First-principles data

Rb₂NaKH₄ in Cmmm | BEEF-vdW | electron effective mass: 0.53 m_e
BaScCuSe₃ in Cmcm | vdW-DF2 | electron effective mass: 0.73 m_e
Cu₂B₂SSe₃ in C2 | GGA-PBEsol | electron effective mass: 0.43 m_e
HfPtSi in F4̄3m | M11-L | electron effective mass: 1.18 m_e
BaK₂HfSe₃S in P1 | GGA-PBEsol | electron effective mass: 0.88 m_e
MgCd4TeS4 in Imm2 | r²SCAN | electron effective mass: 0.17 m_e
LaGaSeS in Pm | r2SCAN+D3(BJ) | electron effective mass: 0.48 m_e
Sr2CaSnSe4 in P2/m | mTASK | electron effective mass: 0.37 m_e
CdZn₃O₄ in R3̄m | LMBJ | electron effective mass: 0.31 m_e
AlGa₃Se₈ in P1 | HSE06+D3(BJ) | electron effective mass: 0.31 m_e
Mg₂AsP₃ in C2 | DFT-LDA | electron effective mass: 0.16 m_e
Ba₂MgF₆ in I4/mmm | GGA-PBEsol | electron effective mass: 0.66 m_e
Cs₂ZnSiTe₄ in I4̄2m | r2SCAN+SOC | electron effective mass: 0.45 m_e
Cs₂ThPbS₄ in P2/m | GGA-PBEsol | electron effective mass: 0.66 m_e
CaIn₂O₄ in Fd3̄m | LAK | electron effective mass: 0.31 m_e
Rb₄PdPtSe₄ in C2/m | GGA-PBEsol | electron effective mass: 0.63 m_e
AgBO₂ in C2/c | rVV10 | electron effective mass: 0.66 m_e
Mg₂ZnCdSe₄ in Cm | HISS | electron effective mass: 0.18 m_e
Sr₂CaZr₃N₆ in C2/m | HSE03 (remark: doubtful) | electron effective mass: 0.30 m_e
CsAlS2 in C2/c | r²SCAN | electron effective mass: 0.34 m_e
Sr2AsCl in R-3m | r2SCAN+rVV10 | electron effective mass: 0.44 m_e
Rb₂TlInBr₄ in P2/m | GGA-PBEsol | electron effective mass: 0.42 m_e
YCuS₂ in P4̄2₁m | GGA-PBEsol | electron effective mass: 0.37 m_e
LaScSe₃ in Pnma | GGA-PBEsol (remark: doubtful) | electron effective mass: 0.80 m_e